r2SCAN gives CaLaAg2 (P4/mmm, no. 123) a formation energy of -0.3 eV per atom.